- InZn2AgTe4 (I-42m), temperature: 600: Boltzmann equation in r²SCAN mean fractional phonon linewidth at T = 600 K from r²SCAN Boltzmann transport calculations 4.48 %
- CsNa2Be6B5O15 (C2), temperature: 600: Boltzmann equation in r²SCAN mean fractional phonon linewidth at T = 600 K from r²SCAN Boltzmann transport calculations 10.67 %
- ZrAsTe (Immm), temperature: 600: Boltzmann equation in r²SCAN+rVV10 mean fractional phonon linewidth at T = 600 K from r²SCAN Boltzmann transport calculations 1.43 %, r2SCAN BTE coherent share of κ_lat at 600 K 2.09 %
- lanthanum lutetium oxide (LaLuO3) (Pnma): Boltzmann equation in r²SCAN mean fractional phonon linewidth at T = 600 K from r²SCAN Boltzmann transport calculations 9.75 %